Calculated properties

diamond cubic silicon, point defect S_Si, electrically neutral | HSE06 (remark: rough, as its electronic state depends on the k-points) | S–Si distance to the 4 nearest Si neighbors 2.45 Å
bare monoclinic ZrO2(-111), N atom (in C4H10N; bonded to 2 C, and to Zr of the surface) of reacted Ta(NtBu)(NEt2)3 (split into C12H29N3Ta (on O and Zr) and C4H10N (on Zr)), coverage 0.56 per nm² | PBEsol ΔSCF on r²SCAN+rVV10 geometries (remark: its lab check passed, but had no case like this; other products may be lower) | E_B(N 1s) (adsorbate-free surface E_vac = 0, calibrated to one experimental line) 402.31 eV
4H-silicon carbide, point defect Re_Si, 4H polytype, charge +1, spin 1, on the quasi-cubic site of Si, about C3v symmetry, nucleus: Si with 4 C at 1.87 to 1.91 Å, 3.09 Å from the atom with the most spin, mean of 3 alike | PBEsol on HSE06 geometries | Voronoi atomic spin population ρ 0.025 electrons
non-crystalline In–Ga–Zn oxide with [In]:[Ga]:[Zn] = 4:1:1, O atom (bonded to 3 In; to 3 In and 1 Zn without the defect; 2.70 Å from the defect) at interstitial H (charge -1; as H on metal; nearest metals Zn at 1.6 Å, In at 2.4 Å, Ga at 2.9 Å, In at 3.0 Å and In at 3.0 Å) | r2SCAN (remark: not checked against measurements; a learned potential made the glass; usually not the lowest form at this charge; without the cell's charged background, about 0.2 eV higher per unit of positive charge; with the core hole its sign may differ) | ΔE_B(O 1s, initial state) with respect to the pristine-film O average -0.53 eV | ΔE_B(O 1s, initial state) with respect to the same site in the defect-free cell -0.36 eV
bixbyite indium oxide, point defect Tc_In, In site with 6 O ligands, mean bond length 2.19 Å, net spin moment 2 μB when the charge is +2 and 3 μB when it is +1, metastable geometry at charge +1 | HISS + one-dimensional multiphonon theory with HSE06 coupling (remark: the host also self-traps holes; the repulsion is overstated; such values missed their lab check badly, and real capture can be far faster) | hole capture cross section by direct multiphonon emission at room temperature for the defect in charge state +1 9.8e-22 cm²
the reaction Al(C2H5)2(EtCp)* → Al(C2H5)(EtCp)* + C2H5* on Al/Ir-terminated IrAl(110) | rev-vdW-DF2 (remark: this method missed its lab check; an adsorbate's ring lies on the surface, and has nearly left its metal) | reaction barrier measured from the adsorbed reactant 0.52 eV
individual Ru adatom on Ru(0001) with a 25% monolayer coverage of S | transition-state theory on PBEsol (remark: not checked against measurements; functionals disagree on its spin; the added element's arrangement is assumed; the prefactor is assumed, and may be tenfold off) | Γ_hop per path in the easiest direction at 25 °C 4.9 s⁻¹ | Γ_hop per path in the easiest direction at 100 °C 1700 s⁻¹ | Γ_hop per path in the easiest direction at 250 °C 1.4e+06 s⁻¹ | Γ_hop per path in the easiest direction at 400 °C 6.1e+07 s⁻¹
aqueous cleavage of the Si-O bond in Si(OH)3-OH by H2O with help from HF, with 3 extra explicit water molecules and 1 M etchant, via an associative route | r²SCAN-D4/SMD//B3LYP-D4 (remark: this method missed its lab check; in ωB97M-V/SMD it lies below a neighboring minimum, so is no barrier from that side) | free energy of the hydrogen-transfer transition state TS2 with respect to the isolated reactants at 25 °C 64.1 kJ mol⁻¹ | free energy of the H-transfer transition state TS3 relative to the isolated reactants at 25 °C 65.2 kJ mol⁻¹ | Gibbs energy ΔG of the fourth TS (silicon–oxygen bond cleavage and hydrogen transfer) relative to the separate reactants at 25 °C 59.0 kJ mol⁻¹